Simulation summary

A surface Mo atom (bonded to 10 Mo, and to N of the adsorbate; 0.2 Å above the adsorbate-free surface's top heavy atom) beside intact adsorbed HfCp(NMe2)3 on clean Mo(110) surface (adsorption density 0.89 nm⁻²) was studied in r2SCAN ΔSCF on r2SCAN+rVV10 geometries (remark: its lab check passed, but had no case like this; partly dissociated, with a bond stretched by over 18%), where its BE(Mo 3d5/2) relative to the Fermi edge with single-line experimental calibration equals 227.79 eV, its Mo 3d5/2 BE shift from the substrate signal equals -0.11 eV, its initial-state contribution to the Mo 3d5/2 core-level shift relative to the substrate peak equals 0.01 eV and its screening component of the substrate-referenced molybdenum 3d5/2 binding-energy shift equals -0.12 eV.